Simulation summary

| formula | space group | case | method | result |
|---|---|---|---|---|
| monoclinic CoIrSi2 | P2_1 | - | MACE-MPA-0 (machine-learned potential) | lowest optical phonon at the zone centre (negative if imaginary) 94.16 cm⁻¹ |
| cubic B4Sb3P | P-43m | - | GGA-PBE | lowest optical phonon at the zone centre (negative if imaginary) 132.2 cm⁻¹ |
| Cu2GaAlO4 | P-3m1 | +1% uniaxial strain along [11-20] | GGA-PBEsol | lowest optical phonon at the zone centre (negative if imaginary) 60.56 cm⁻¹; mean electronic relative permittivity 5.764; long-wavelength refractive index (mean over directions) 2.401 |
| tetragonal InLiO | P4/mmm | biaxially strained by -2.25% in the (001) plane, cell otherwise fixed | SevenNet-l3i5 (machine-learned potential) | lowest optical phonon at the zone centre (negative if imaginary) 123.3 cm⁻¹ |